Calculated properties

compound	symmetry	system	theory	remark	result
Sc4Cr2O9	P-3c1	temperature: 300	r2SCAN	without scattering by spins	maximum directional lattice thermal conductivity at 300 K from the Boltzmann transport equation with r2SCAN 14.04 W m⁻¹ K⁻¹; directionally averaged lattice thermal conductivity κ_l at 300 K for a monoisotopic composition (Peierls–Boltzmann equation, r2SCAN) 13.78 W m⁻¹ K⁻¹; phononic thermal conductivity κ_ph parallel to the crystallographic a axis at 300 K from the BTE at the r2SCAN level 13.49 W m⁻¹ K⁻¹; κ_lat,b (300 K, BTE, r2SCAN) 13.49 W m⁻¹ K⁻¹; r2SCAN BTE lattice thermal conductivity along c at 300 K 14.04 W m⁻¹ K⁻¹
ZnSiP2	P-4m2	temperature: 300	r2SCAN	-	maximum directional lattice thermal conductivity at 300 K from the Boltzmann transport equation with r2SCAN 45.53 W m⁻¹ K⁻¹; directionally averaged lattice thermal conductivity κ_l at 300 K for a monoisotopic composition (Peierls–Boltzmann equation, r2SCAN) 41.22 W m⁻¹ K⁻¹; r2SCAN BTE 4ph share of heat-carrying phonon scattering at T = 300 K 6.2 %; Λ at κ_cum/κ_L = 0.5 (r2SCAN phonon BTE, 300 K) 313.1 nm; phononic thermal conductivity κ_ph parallel to the crystallographic a axis at 300 K from the BTE at the r2SCAN level 45.53 W m⁻¹ K⁻¹; κ_lat,b (300 K, BTE, r2SCAN) 45.53 W m⁻¹ K⁻¹